{"formula": "CoNiSi", "sg": "Pnma", "xc": "r2SCAN", "theoretical density [g cm⁻³]": 7.58, "decomposition energy (negative if stable) [meV/atom]": 6, "cohesive energy (E_coh) [eV per atom]": 5.10, "Fermi-level density of states [per eV per atom]": 0.53}